DFT results

1. orthorhombic Ba3InP3 [Cmce]: r2SCAN+rVV10 electron density of states mass 0.65 m_e, effective density of conduction states at 300 K 1.3e+19 per cm³, distance to the next conduction band 0.43 eV, hole mass 1.1 m_e, hole density of states mass 2.4 m_e, effective density of valence states at 300 K 9.2e+19 per cm³
2. monoclinic Rb2WCl4F2 [C2/m]: r2SCAN+U+rVV10 electron density of states mass 15 m_e, effective density of conduction states at 300 K 1.4e+21 per cm³, distance to the next conduction band of its spin 0.96 eV, hole mass 12 m_e, hole density of states mass 10 m_e, effective density of valence states at 300 K 8e+20 per cm³
3. monoclinic K3Pm2DyS6 [C2/m]: r2SCAN+rVV10 electron density of states mass 1.4 m_e, effective density of conduction states at 300 K 4.1e+19 per cm³, distance to the next conduction band 0.45 eV, hole mass 0.92 m_e, hole density of states mass 1.7 m_e, effective density of valence states at 300 K 5.5e+19 per cm³
4. LaYO3 [Imma]: r²SCAN electron density of states mass 1.1 m_e, effective density of conduction states at 300 K 3e+19 per cm³, distance to the next conduction band 0.44 eV, hole mass 1.5 m_e, hole density of states mass 1.6 m_e, effective density of valence states at 300 K 5.1e+19 per cm³
5. NaLiHgBr4 [Imma]: r2SCAN+rVV10 electron density of states mass 0.29 m_e, effective density of conduction states at 300 K 3.8e+18 per cm³, distance to the next conduction band 0.18 eV, hole mass 1.8 m_e, hole density of states mass 3.5 m_e, effective density of valence states at 300 K 1.6e+20 per cm³
6. RbAgPuBr6 [P-31c]: r2SCAN+rVV10 electron density of states mass 13 m_e, effective density of conduction states at 300 K 1.2e+21 per cm³, distance to the next conduction band of its spin 0.22 eV, hole mass 11 m_e, hole density of states mass 7.8 m_e, effective density of valence states at 300 K 5.4e+20 per cm³
7. Cs2Li2SiO4 [P-1]: r²SCAN electron density of states mass 0.55 m_e, effective density of conduction states at 300 K 1e+19 per cm³, distance to the next conduction band 0.80 eV, hole mass 5.4 m_e, hole density of states mass 5.9 m_e, effective density of valence states at 300 K 3.6e+20 per cm³
8. triclinic C11H8Cl2N2O2 [P-1]: r2SCAN+rVV10 electron density of states mass 3.8 m_e, effective density of conduction states at 300 K 1.9e+20 per cm³, distance to the next conduction band 0.05 eV, hole mass 5.1 m_e, hole density of states mass 4.0 m_e, effective density of valence states at 300 K 2e+20 per cm³
9. orthorhombic LaY2TaO7 [Cmcm]: r²SCAN electron density of states mass 3.5 m_e, effective density of conduction states at 300 K 1.6e+20 per cm³, distance to the next conduction band 0.00 eV, hole mass 1.8 m_e, hole density of states mass 2.1 m_e, effective density of valence states at 300 K 7.6e+19 per cm³
10. trigonal RbGeVBr6 [P312]: r2SCAN+U+rVV10 electron density of states mass 4.4 m_e, effective density of conduction states at 300 K 2.3e+20 per cm³, distance to the next conduction band of its spin 1.43 eV, distance to the conduction bottom of the other spin 1.53 eV, hole mass 3.7 m_e, hole density of states mass 4.2 m_e
11. monoclinic CsRb2YBr6 [P21/c]: r2SCAN+rVV10 electron density of states mass 2.7 m_e, effective density of conduction states at 300 K 1.1e+20 per cm³, distance to the next conduction band 0.00 eV, hole mass 9.0 m_e, hole density of states mass 13 m_e, effective density of valence states at 300 K 1.2e+21 per cm³
12. rhombohedral K3NpPu3Te8 [R-3m]: r2SCAN+rVV10 electron density of states mass 6.5 m_e, effective density of conduction states at 300 K 4.2e+20 per cm³, distance to the next conduction band of its spin 0.00 eV, distance to the conduction bottom of the other spin 0.29 eV, hole mass 3.9 m_e, hole density of states mass 4.0 m_e
13. orthorhombic Sr2AgUS5 [Cmc21]: r2SCAN+rVV10 electron density of states mass 7.5 m_e, effective density of conduction states at 300 K 5.2e+20 per cm³, distance to the next conduction band of its spin 0.00 eV, hole mass 2.5 m_e, hole density of states mass 4.8 m_e, effective density of valence states at 300 K 2.6e+20 per cm³
14. alpha1-chromium(II) diphosphate [C2/c]: r2SCAN+U electron density of states mass 14 m_e, effective density of conduction states at 300 K 1.4e+21 per cm³, distance to the next conduction band of its spin 0.00 eV, hole density of states mass 16 m_e, effective density of valence states at 300 K 1.5e+21 per cm³, distance to the next valence band of its spin 0.00 eV
15. Y2MnPdO6 [P21/c]: r2SCAN+U electron density of states mass 1.5 m_e, effective density of conduction states at 300 K 4.5e+19 per cm³, distance to the next conduction band of its spin 0.00 eV, distance to the conduction bottom of the other spin 0.29 eV, hole mass 0.95 m_e, hole density of states mass 1.2 m_e
16. rhombohedral Rb3Sc3US8 [R-3m]: r2SCAN+rVV10 electron density of states mass 7.8 m_e, effective density of conduction states at 300 K 5.5e+20 per cm³, distance to the next conduction band of its spin 0.17 eV, hole mass 17 m_e, hole density of states mass 9.9 m_e, effective density of valence states at 300 K 7.8e+20 per cm³
17. monoclinic AgCd(SO4)2 [C2/m]: r²SCAN electron density of states mass 6.1 m_e, effective density of conduction states at 300 K 3.7e+20 per cm³, distance to the next conduction band of its spin 3.76 eV, hole mass 1.8 m_e, hole density of states mass 1.8 m_e, effective density of valence states at 300 K 6e+19 per cm³
18. hexagonal Ba4Sb2O9 [P63/mmc]: r²SCAN electron density of states mass 0.43 m_e, effective density of conduction states at 300 K 7e+18 per cm³, distance to the next conduction band 0.64 eV, hole mass 5.9 m_e, hole density of states mass 7.8 m_e, effective density of valence states at 300 K 5.4e+20 per cm³
19. triclinic C44H22F4N4 [P-1]: r2SCAN+rVV10 electron density of states mass 2.8 m_e, effective density of conduction states at 300 K 1.2e+20 per cm³, distance to the next conduction band 2.14 eV, hole mass 2.4 m_e, hole density of states mass 4.1 m_e, effective density of valence states at 300 K 2e+20 per cm³
20. orthorhombic CsNaC2 [Pbcm]: r²SCAN electron density of states mass 1.7 m_e, effective density of conduction states at 300 K 5.5e+19 per cm³, distance to the next conduction band 0.18 eV, hole mass 6.7 m_e, hole density of states mass 11 m_e, effective density of valence states at 300 K 8.6e+20 per cm³
21. rhombohedral RaHgO2 [R-3m]: r2SCAN+rVV10 electron density of states mass 0.53 m_e, effective density of conduction states at 300 K 9.8e+18 per cm³, distance to the next conduction band 3.84 eV, hole mass 1.6 m_e, hole density of states mass 4.4 m_e, effective density of valence states at 300 K 2.3e+20 per cm³
22. monoclinic Cs2NaVSe4 [P21/m]: r2SCAN+rVV10 electron density of states mass 6.1 m_e, effective density of conduction states at 300 K 3.7e+20 per cm³, distance to the next conduction band 0.00 eV, hole mass 1.2 m_e, hole density of states mass 2.6 m_e, effective density of valence states at 300 K 1e+20 per cm³
23. triclinic C9H17B10NO [P-1]: r2SCAN+rVV10 electron density of states mass 8.2 m_e, effective density of conduction states at 300 K 5.9e+20 per cm³, distance to the next conduction band 0.00 eV, hole mass 29 m_e, hole density of states mass 15 m_e, effective density of valence states at 300 K 1.5e+21 per cm³
24. trigonal K3PaSn2O6 [P-3m1]: r²SCAN electron density of states mass 6.4 m_e, effective density of conduction states at 300 K 4e+20 per cm³, distance to the next conduction band 0.01 eV, hole mass 2.0 m_e, hole density of states mass 2.1 m_e, effective density of valence states at 300 K 7.5e+19 per cm³
25. SrSeF6 [Fm-3m]: r²SCAN electron density of states mass 5.2 m_e, effective density of conduction states at 300 K 2.9e+20 per cm³, distance to the next conduction band 0.12 eV, hole mass 1.5 m_e, hole density of states mass 3.5 m_e, effective density of valence states at 300 K 1.6e+20 per cm³
26. triclinic Na4SeO5 [P-1]: r²SCAN electron density of states mass 0.57 m_e, effective density of conduction states at 300 K 1.1e+19 per cm³, distance to the next conduction band 0.99 eV, hole mass 49 m_e, hole density of states mass 25 m_e, effective density of valence states at 300 K 3e+21 per cm³
27. monoclinic NaNpO3 [Cc]: r²SCAN electron density of states mass 7.3 m_e, effective density of conduction states at 300 K 4.9e+20 per cm³, distance to the next conduction band of its spin 0.00 eV, distance to the conduction bottom of the other spin 0.40 eV, hole mass 6.7 m_e, hole density of states mass 6.6 m_e
28. monoclinic HoHP4O12 [P21/c]: r²SCAN electron density of states mass 0.55 m_e, effective density of conduction states at 300 K 1e+19 per cm³, distance to the next conduction band 0.78 eV, hole mass 47 m_e, hole density of states mass 20 m_e, effective density of valence states at 300 K 2.3e+21 per cm³
29. monoclinic Na2TbDyTe4 [P2/m]: r2SCAN+rVV10 electron density of states mass 1.1 m_e, effective density of conduction states at 300 K 3.1e+19 per cm³, distance to the next conduction band 0.00 eV, hole mass 0.53 m_e, hole density of states mass 0.97 m_e, effective density of valence states at 300 K 2.4e+19 per cm³
30. rhombohedral Rb4CeAc3O8 [R-3m]: r2SCAN+U electron density of states mass 0.42 m_e, effective density of conduction states at 300 K 6.9e+18 per cm³, distance to the next conduction band of its spin 0.06 eV, distance to the conduction bottom of the other spin 0.01 eV, hole density of states mass 15 m_e, effective density of valence states at 300 K 1.5e+21 per cm³
31. Fr2LiCeI6 [Fm-3m]: r2SCAN+U electron density of states mass 16 m_e, effective density of conduction states at 300 K 1.6e+21 per cm³, distance to the next conduction band of its spin 0.00 eV, distance to the conduction bottom of the other spin 0.91 eV, hole density of states mass 19 m_e, effective density of valence states at 300 K 2.1e+21 per cm³
32. orthorhombic Ba2La2O5 [Pnma]: r²SCAN electron density of states mass 0.58 m_e, effective density of conduction states at 300 K 1.1e+19 per cm³, distance to the next conduction band 0.17 eV, hole mass 1.2 m_e, hole density of states mass 12 m_e, effective density of valence states at 300 K 1.1e+21 per cm³